{"formula": "amorphous In-Ga-O with In:Ga = 1:1", "case": "O atom (bonded to 1 In and 2 Ga; 3.21 Å from the defect) at an O vacancy holding one H (charge +1; as H on metal; the missing O was bonded to 3 In; nearest metals In at 2.0 Å, In at 2.1 Å, In at 2.5 Å, Ga at 3.2 Å and In at 3.5 Å)", "xc": "r2SCAN meta-GGA", "remark": "not checked against measurements; a learned potential made the glass; without the cell's charged background, about 0.2 eV higher per unit of positive charge; with the core hole its sign may differ", "initial-state O 1s core-level shift (CLS) from the mean O binding energy in the defect-free film [eV]": 0.83, "initial-state O 1s core-level shift (CLS) from the same atom's binding energy in the pristine structure [eV]": 0.29}
{"formula": "a-InGaZnO4 obtained at a quenching rate of 270 K ps⁻¹", "case": "O atom (bonded to 3 In and 1 Zn; 3.32 Å from the defect) at an O vacancy holding two H (charge 0; as two H on metals; the missing O was bonded to 2 In and 2 Ga; nearest metals Ga at 1.8 Å, In at 2.1 Å, Ga at 2.4 Å, In at 2.5 Å and In at 3.6 Å)", "xc": "r2SCAN meta-GGA", "remark": "not checked against measurements; a learned potential made the glass; with the core hole its sign may differ", "initial-state O 1s core-level shift (CLS) from the mean O binding energy in the defect-free film [eV]": 0.41, "initial-state O 1s core-level shift (CLS) from the same atom's binding energy in the pristine structure [eV]": 0.12}
{"formula": "amorphous In-Ga-Zn-O (In:Ga:Zn = 3:1:2)", "case": "O atom (bonded to 3 In and 1 Ga; 2.98 Å from the defect) at interstitial H (charge -1; as H on metal; nearest metals Ga at 1.7 Å, In at 1.9 Å, Zn at 2.2 Å, Ga at 3.0 Å and In at 3.4 Å)", "xc": "r2SCAN meta-GGA", "remark": "not checked against measurements; a learned potential made the glass; the structure isn't a minimum in HSE06; usually not the lowest form at this charge; without the cell's charged background, about 0.2 eV higher per unit of positive charge; with the core hole its sign may differ", "initial-state O 1s core-level shift (CLS) from the mean O binding energy in the defect-free film [eV]": 0.54, "initial-state O 1s core-level shift (CLS) from the same atom's binding energy in the pristine structure [eV]": -0.03}
{"formula": "amorphous In-Ga-Zn-O (In:Ga:Zn = 4:2:3)", "case": "O atom (bonded to 1 In, 1 Ga and 2 Zn; 2.46 Å from the defect) at interstitial H (charge -1; as H on metal; nearest metals Ga at 1.6 Å, Zn at 2.0 Å, In at 2.7 Å, Zn at 3.0 Å and Zn at 3.3 Å)", "xc": "r2SCAN meta-GGA", "remark": "not checked against measurements; a learned potential made the glass; usually not the lowest form at this charge; without the cell's charged background, about 0.2 eV higher per unit of positive charge; with the core hole its sign may differ", "initial-state O 1s core-level shift (CLS) from the mean O binding energy in the defect-free film [eV]": -0.29, "initial-state O 1s core-level shift (CLS) from the same atom's binding energy in the pristine structure [eV]": -0.52}